Q: What does DFT-r2SCAN give for triclinic Lu8Al7SbO24 (space group P-1)?
A: The shear modulus G is 94 GPa and the modulus of elasticity is 245 GPa.

Q: What does DFT-HSE06 give for SrAgTiTaO6 (space group R3)?
A: The calculated energy gap is 3.3 eV.

Q: What does derived from HSE06, and from the study of self-trapping (r²SCAN, with the carrier's self-interaction removed), with any spin-orbit correction give for triclinic Na8GaAl4HSi6BO26F (space group P1)?
A: The calculated bandgap with any SOC correction, minus the depth of the hole polaron level is 1.59 eV.

Task: estimate the r²SCAN+rVV10 result for orthorhombic Cs2K2MgIn2As4 (space group Pccm).
Answer: formation energy -0.7 eV per atom